Calculated properties

crystal & symmetry & method & result \\
\hline
TlCeF$_{5}$ & No. 71 & r2SCAN with spin–orbit coupling & valence-band spin-splitting energy 0.00 meV; linear-in-k valence-band spin-splitting parameter 0.00 eV Å; magnitude of the conduction-band spin splitting 0.00 meV; SOC-induced spin-splitting parameter α (conduction band) 0.00 eV Å \\
monoclinic Cs$_{3}$KSn$_{2}$Zn$_{2}$ & Pm & r2SCAN with spin–orbit coupling & valence-band spin-splitting energy 12 meV; linear-in-k valence-band spin-splitting parameter 0.10 eV Å; magnitude of the conduction-band spin splitting 0.00 meV \\
NaSrBiO3 & P21/m & r2SCAN with spin–orbit coupling & valence-band spin-splitting energy 0.00 meV; linear-in-k valence-band spin-splitting parameter 0.00 eV Å; magnitude of the conduction-band spin splitting 0.00 meV; SOC-induced spin-splitting parameter α (conduction band) 0.00 eV Å \\
orthorhombic Cl$_{2}$HK$_{3}$O$_{6}$PtS$_{2}$ & Cmc2$_{1}$ & r2SCAN with spin–orbit coupling & valence-band spin-splitting energy 14 meV; magnitude of the conduction-band spin splitting 0.00 meV; SOC-induced spin-splitting parameter α (conduction band) 0.10 eV Å \\
monoclinic AlAs$_{3}$O$_{9}$ & Cc & r2SCAN with spin–orbit coupling & valence-band spin-splitting energy 1 meV; magnitude of the conduction-band spin splitting 0.00 meV \\
orthorhombic CaMgTe$_{2}$ & Pmmn & r2SCAN with spin–orbit coupling & valence-band spin-splitting energy 0.00 meV; linear-in-k valence-band spin-splitting parameter 0.00 eV Å; magnitude of the conduction-band spin splitting 0.00 meV; SOC-induced spin-splitting parameter α (conduction band) 0.00 eV Å \\
triclinic potassium tetraamidozincate (K$_{2}$Zn(NH$_{2}$)$_{4}$) & P$\bar{1}$ & r2SCAN with spin–orbit coupling & valence-band spin-splitting energy 0.00 meV; linear-in-k valence-band spin-splitting parameter 0.00 eV Å; magnitude of the conduction-band spin splitting 0.00 meV; SOC-induced spin-splitting parameter α (conduction band) 0.00 eV Å \\
orthorhombic F$_{2}$H$_{5}$N & Pmna & r2SCAN with spin–orbit coupling & valence-band spin-splitting energy 0.00 meV; linear-in-k valence-band spin-splitting parameter 0.00 eV Å; magnitude of the conduction-band spin splitting 0.00 meV; SOC-induced spin-splitting parameter α (conduction band) 0.00 eV Å \\
rhombohedral Ba$_{4}$Ir$_{3}$O$_{12}$Pa & R$\bar{3}$m & r2SCAN with spin–orbit coupling & valence-band spin-splitting energy 0.00 meV; linear-in-k valence-band spin-splitting parameter 0.00 eV Å; magnitude of the conduction-band spin splitting 0.00 meV; SOC-induced spin-splitting parameter α (conduction band) 0.00 eV Å \\
K2Na2P2S6 & C2/m & r2SCAN with spin–orbit coupling & valence-band spin-splitting energy 0.00 meV; linear-in-k valence-band spin-splitting parameter 0.00 eV Å; magnitude of the conduction-band spin splitting 0.00 meV; SOC-induced spin-splitting parameter α (conduction band) 0.00 eV Å \\
orthorhombic Ca$_{2}$GeN$_{4}$Sn & Pmn2$_{1}$ & r2SCAN with spin–orbit coupling & valence-band spin-splitting energy 6 meV; magnitude of the conduction-band spin splitting 0.00 meV; SOC-induced spin-splitting parameter α (conduction band) 0.06 eV Å \\
Ca2MgMoN4 & Pmn21 & r2SCAN with spin–orbit coupling & valence-band spin-splitting energy 0.00 meV; magnitude of the conduction-band spin splitting 0.00 meV \\
AgGaSiO4 & I-4 & r2SCAN with spin–orbit coupling & valence-band spin-splitting energy 61 meV; magnitude of the conduction-band spin splitting 0.00 meV \\
orthorhombic Cs$_{2}$InLiP$_{2}$ & Ibam & r2SCAN with spin–orbit coupling & valence-band spin-splitting energy 0.00 meV; linear-in-k valence-band spin-splitting parameter 0.00 eV Å; magnitude of the conduction-band spin splitting 0.00 meV; SOC-induced spin-splitting parameter α (conduction band) 0.00 eV Å \\
SrSn2S3 & P21/c & r2SCAN with spin–orbit coupling & valence-band spin-splitting energy 0.00 meV; linear-in-k valence-band spin-splitting parameter 0.00 eV Å; magnitude of the conduction-band spin splitting 0.00 meV; SOC-induced spin-splitting parameter α (conduction band) 0.00 eV Å \\
orthorhombic Cl$_{5}$NaRb$_{2}$Sr & Cmc2$_{1}$ & r2SCAN with spin–orbit coupling & valence-band spin-splitting energy 9 meV; linear-in-k valence-band spin-splitting parameter 0.07 eV Å; magnitude of the conduction-band spin splitting 0.00 meV \\